Crystal & Symmetry & Case & Functional & Distance from iodine to the furthest atom in its first coordination sphere [Å] & Lattice strain Δd/d$_{0}$ of the (001) planes [%] \\
\hline
SnBrI & Pnma & +1.5% biaxial strain in the (001) plane & r²SCAN+rVV10 & 3.072 & -1.323 \\